lithiotantite (LiTa3O8) | G₀W₀@r2SCAN | calculated G₀W₀ quasiparticle band gap 5.64 eV
Ir2NbAl in #123 | DFT-r2SCAN | V/N 14.6 A^3/atom